Simulation summary

Calculations on Hf4O5S3 (R3) with GW (G0W0@r2SCAN) yield a calculated band gap Eg of 4.6 eV.

With DFT-r2SCAN, we obtain for β′-NbRu a calculated band gap Eg of 0.0 eV.

Calculations on KLiPtTe2 (P21/m) with r2SCAN+rVV10 yield a calculated band gap Eg of 0.9 eV.

Calculations on LiCdI3 (P3m1) with HSE06+D3 yield a calculated band gap Eg of 2.7 eV.

Calculations on RbAu (P63/mmc) with HSEsol yield a calculated band gap Eg of 0.0 eV.

With DFT-HSE06, we obtain for K2TiF6 (P-3m1) a calculated band gap Eg of 7.2 eV.

Calculations on Tl3SnSbSe4 (Cm) with DFT-HSE06 yield a calculated band gap Eg of 0.5 eV.

With DFT-PBE, we obtain for TiTaN2 (P63/mmc) a calculated band gap Eg of 0.0 eV.